Computed values

amorphous SiO$_2$ surface with 4.1 OH groups per nm², gain peak (mostly the antisymmetric deformation of CH3 bonded to Si) in the infrared difference spectrum (after less before, reacting groups only, field normal to the surface, 20 cm-1 line width) of the step O-H* + SiMe3Cl → O-SiMe3* + HCl, in-plane cell area of 1.5 nm²; r2SCAN+rVV10 (remark: such values missed their lab check in r2SCAN+rVV10; one small patch, and a learned potential made the glass; the product may have lower forms); harmonic frequency ω: 1446 cm^-1